| Formula | Space group | Theory | Remark | Result |
|---|---|---|---|---|
| GaPt4Sc2Ge | Amm2, No. 38 | r2SCAN | - | second-highest principal plasma energy divided by the highest 0.60; solar absorptance of a flat surface 49 %; daylight transmittance at a film thickness of 10 nm 23 %; quasi-static Q_LSPR (−ε1/ε2) at 633 nm 0.00; reflectivity at 633 nm 51 %; reflectance difference between polarizations at 633 nm 6 points |
| La2InBi4 | P-4m2 | r2SCAN+rVV10 | - | second-highest principal plasma energy divided by the highest 1; solar absorptance of a flat surface 46 %; daylight transmittance at a film thickness of 200 nm 0.00 %; quasi-static Q_LSPR (−ε1/ε2) at 555 nm 0.00; reflectivity at 555 nm 52 %; reflectance difference between polarizations at 555 nm 6 points |
| Bi4ZnLa2 | P-4m2, No. 115 | r2SCAN | - | second-highest principal plasma energy divided by the highest 1; solar absorptance of a flat surface 47 %; daylight transmittance at a film thickness of 200 nm 0.00 %; quasi-static Q_LSPR (−ε1/ε2) at 555 nm 0.00; reflectivity at 555 nm 47 %; reflectance difference between polarizations at 555 nm 5 points |
| Zr2Sc3N4 | P-3m1, No. 164 | r2SCAN | - | second-highest principal plasma energy divided by the highest 1; solar absorptance of a flat surface 42 %; daylight transmittance at a film thickness of 10 nm 45 %; quasi-static Q_LSPR (−ε1/ε2) at 633 nm 0.53; reflectivity at 633 nm 62 %; reflectance difference between polarizations at 633 nm 1 points |
| NiCo3 | P63/mmc, No. 194 | r2SCAN | - | second-highest principal plasma energy divided by the highest 0.95; solar absorptance of a flat surface 31 %; daylight transmittance at a film thickness of 10 nm 12 %; quasi-static Q_LSPR (−ε1/ε2) at 633 nm 0.34; reflectivity at 633 nm 70 %; reflectance difference between polarizations at 633 nm 0 points |
| θ-CuAl2 | I4/mcm | r2SCAN | - | second-highest principal plasma energy divided by the highest 0.94; solar absorptance of a flat surface 23 %; daylight transmittance at a film thickness of 200 nm 0.00 %; quasi-static Q_LSPR (−ε1/ε2) at 555 nm 0.38; reflectivity at 555 nm 73 %; reflectance difference between polarizations at 555 nm 12 points |
| NbTlS2 | P-6m2, No. 187 | r2SCAN | - | second-highest principal plasma energy divided by the highest 1; solar absorptance of a flat surface 61 %; daylight transmittance at a film thickness of 200 nm 0.00 %; quasi-static Q_LSPR (−ε1/ε2) at 555 nm 0.00; reflectivity at 555 nm 36 %; reflectance difference between polarizations at 555 nm 13 points |
| GaSnBi | I4mm | r2SCAN+rVV10 | - | second-highest principal plasma energy divided by the highest 1; solar absorptance of a flat surface 16 %; daylight transmittance at a film thickness of 200 nm 0.00 %; quasi-static Q_LSPR (−ε1/ε2) at 555 nm 1.44; reflectivity at 555 nm 83 %; reflectance difference between polarizations at 555 nm 7 points |
| Y3Pt2Ga9 | Immm | r2SCAN | - | second-highest principal plasma energy divided by the highest 0.96; solar absorptance of a flat surface 42 %; daylight transmittance at a film thickness of 10 nm 18 %; quasi-static Q_LSPR (−ε1/ε2) at 633 nm 0.00; reflectivity at 633 nm 57 %; reflectance difference between polarizations at 633 nm 8 points |
| NiPrSb | P63/mmc, No. 194 | r2SCAN | - | second-highest principal plasma energy divided by the highest 1; solar absorptance of a flat surface 54 %; daylight transmittance at a film thickness of 200 nm 0.00 %; quasi-static Q_LSPR (−ε1/ε2) at 555 nm 0.00; reflectivity at 555 nm 36 %; reflectance difference between polarizations at 555 nm 15 points |
| Sc2GaAs | Cmcm | r2SCAN | - | second-highest principal plasma energy divided by the highest 0.91; solar absorptance of a flat surface 54 %; daylight transmittance at a film thickness of 200 nm 0.00 %; quasi-static Q_LSPR (−ε1/ε2) at 555 nm 0.00; reflectivity at 555 nm 46 %; reflectance difference between polarizations at 555 nm 14 points |
| PtGe2 (platinum digermanide) | Pnnm, No. 58 | r2SCAN | - | second-highest principal plasma energy divided by the highest 0.75; solar absorptance of a flat surface 50 %; daylight transmittance at a film thickness of 10 nm 28 %; quasi-static Q_LSPR (−ε1/ε2) at 633 nm 0.00; reflectivity at 633 nm 41 %; reflectance difference between polarizations at 633 nm 11 points |
| Pd4Se | P-421c, No. 114 | r2SCAN+rVV10 | - | second-highest principal plasma energy divided by the highest 1; solar absorptance of a flat surface 43 %; daylight transmittance at a film thickness of 10 nm 29 %; quasi-static Q_LSPR (−ε1/ε2) at 633 nm 0.08; reflectivity at 633 nm 53 %; reflectance difference between polarizations at 633 nm 0 points |
| ZnThGe2 | I4/mmm, No. 139 | r2SCAN+rVV10 | - | second-highest principal plasma energy divided by the highest 1; solar absorptance of a flat surface 45 %; daylight transmittance at a film thickness of 10 nm 18.1 % |
| Lu3PtAl3Ge2 | P-62m | r2SCAN+rVV10 | - | second-highest principal plasma energy divided by the highest 1; solar absorptance of a flat surface 50 %; daylight transmittance at a film thickness of 10 nm 20 %; quasi-static Q_LSPR (−ε1/ε2) at 633 nm 0.00; reflectivity at 633 nm 50 %; reflectance difference between polarizations at 633 nm 2 points |
| D8m pentamolybdenum trisilicide | - | r2SCAN | - | second-highest principal plasma energy divided by the highest 1; solar absorptance of a flat surface 38 %; daylight transmittance at a film thickness of 200 nm 0.00 %; quasi-static Q_LSPR (−ε1/ε2) at 555 nm 0.00; reflectivity at 555 nm 52 %; reflectance difference between polarizations at 555 nm 2 points |
| In9Ni2K | P6/mmm, No. 191 | r2SCAN | - | second-highest principal plasma energy divided by the highest 0.74; solar absorptance of a flat surface 32 %; daylight transmittance at a film thickness of 200 nm 0.00 %; quasi-static Q_LSPR (−ε1/ε2) at 555 nm 0.49; reflectivity at 555 nm 66 %; reflectance difference between polarizations at 555 nm 13 points |
| CoFe6 | R-3m, No. 166 | r2SCAN | - | second-highest principal plasma energy divided by the highest 1; solar absorptance of a flat surface 39 %; daylight transmittance at a film thickness of 10 nm 23 %; quasi-static Q_LSPR (−ε1/ε2) at 633 nm 0.08; reflectivity at 633 nm 55 %; reflectance difference between polarizations at 633 nm 0 points |
| AlGa3La3 | C2/m, No. 12 | r2SCAN+rVV10 | - | second-highest principal plasma energy divided by the highest 0.92; solar absorptance of a flat surface 44 %; daylight transmittance at a film thickness of 10 nm 20 %; quasi-static Q_LSPR (−ε1/ε2) at 633 nm 0.00; reflectivity at 633 nm 54 %; reflectance difference between polarizations at 633 nm 4 points |
| Nb2CS MAX phase | P63/mmc, No. 194 | r2SCAN | - | second-highest principal plasma energy divided by the highest 1; solar absorptance of a flat surface 35 %; daylight transmittance at a film thickness of 200 nm 0.00 %; quasi-static Q_LSPR (−ε1/ε2) at 555 nm 0.85; reflectivity at 555 nm 64 %; reflectance difference between polarizations at 555 nm 6 points |
| SnAg7 | Fm-3m, No. 225 | r2SCAN+rVV10 | - | second-highest principal plasma energy divided by the highest 1; solar absorptance of a flat surface 18 %; daylight transmittance at a film thickness of 10 nm 33 %; quasi-static Q_LSPR (−ε1/ε2) at 633 nm 1.97; reflectivity at 633 nm 83 %; reflectance difference between polarizations at 633 nm 0 points |
| Nb4GeC2 | Cmcm | r2SCAN | - | second-highest principal plasma energy divided by the highest 0.89; solar absorptance of a flat surface 41 %; daylight transmittance at a film thickness of 10 nm 20 %; quasi-static Q_LSPR (−ε1/ε2) at 633 nm 0.03; reflectivity at 633 nm 58 %; reflectance difference between polarizations at 633 nm 8 points |
| MnZrSi | Pnma, No. 62 | r2SCAN | only rough, in a semimetal | second-highest principal plasma energy divided by the highest 0.80 |
| Ga2As2Te5 | P-3m1, No. 164 | r2SCAN | - | second-highest principal plasma energy divided by the highest 1; solar absorptance of a flat surface 31 %; daylight transmittance at a film thickness of 10 nm 13 %; quasi-static Q_LSPR (−ε1/ε2) at 633 nm 0.39; reflectivity at 633 nm 69 %; reflectance difference between polarizations at 633 nm 4 points |
| La3AlC3 | Pnma | r2SCAN | only rough, in a semimetal | second-highest principal plasma energy divided by the highest 0.80 |
| IrLa4Se3 | Cmmm, No. 65 | r2SCAN | - | second-highest principal plasma energy divided by the highest 0.93; solar absorptance of a flat surface 63 %; daylight transmittance at a film thickness of 10 nm 61 %; quasi-static Q_LSPR (−ε1/ε2) at 633 nm 0.00; reflectivity at 633 nm 21 %; reflectance difference between polarizations at 633 nm 3 points |
| BiFe2O | I41/amd, No. 141 | r2SCAN | - | second-highest principal plasma energy divided by the highest 1; solar absorptance of a flat surface 41 %; daylight transmittance at a film thickness of 200 nm 0.00 %; quasi-static Q_LSPR (−ε1/ε2) at 555 nm 0.11; reflectivity at 555 nm 57 %; reflectance difference between polarizations at 555 nm 1 points |
| Ta11W5 | Pm | r2SCAN | - | second-highest principal plasma energy divided by the highest 0.99; solar absorptance of a flat surface 35 %; daylight transmittance at a film thickness of 10 nm 25 %; quasi-static Q_LSPR (−ε1/ε2) at 633 nm 0.00; reflectivity at 633 nm 50 %; reflectance difference between polarizations at 633 nm 1 points |
| SnPd5Te2 | Pbam, No. 55 | r2SCAN | - | second-highest principal plasma energy divided by the highest 0.85; solar absorptance of a flat surface 37 %; daylight transmittance at a film thickness of 10 nm 31 %; quasi-static Q_LSPR (−ε1/ε2) at 633 nm 0.38; reflectivity at 633 nm 61 %; reflectance difference between polarizations at 633 nm 10 points |
| Ti4AlN3 | P63/mmc, No. 194 | r2SCAN | - | second-highest principal plasma energy divided by the highest 0.96; solar absorptance of a flat surface 39 %; daylight transmittance at a film thickness of 10 nm 22 %; quasi-static Q_LSPR (−ε1/ε2) at 633 nm 0.35; reflectivity at 633 nm 66 %; reflectance difference between polarizations at 633 nm 10 points |
| Nb5HfC6 | C2/m, No. 12 | r2SCAN | - | second-highest principal plasma energy divided by the highest 0.99; solar absorptance of a flat surface 41 %; daylight transmittance at a film thickness of 10 nm 46 %; quasi-static Q_LSPR (−ε1/ε2) at 633 nm 0.19; reflectivity at 633 nm 46 %; reflectance difference between polarizations at 633 nm 2 points |
| Bi2SnMg | I-42d, No. 122 | r2SCAN+rVV10 | only rough, in a semimetal | second-highest principal plasma energy divided by the highest 0.84 |